Computed values

| compound | symmetry | method | remark | mixing energy relative to LiAg$_{3}$I$_{4}$ and NaAg$_{3}$I$_{4}$ in the P-43m structure [meV/atom] |
|---|---|---|---|---|
| NaLiAg6I8 | F-43m | PBE+D3(BJ) | doubtful: it includes the strain energy of another functional's geometry | 3.896 |